formula & space group & system & theory & density of states within about 0.2 eV of the Fermi energy [states/eV per atom] \\
\hline
intermetallic Ag4Cu(100) & P4/nmm & 11.4 Å slab & r2SCAN+D3(BJ) & 0.297 \\
calcium gallium silicide (Ca3Ga4Si2) & - & thin film exposing the (110) face, about 8 Å thick, orientation given in the ordered crystal's axes, with yttrium in place of the outermost calcium & DFT-r2SCAN & 0.306 \\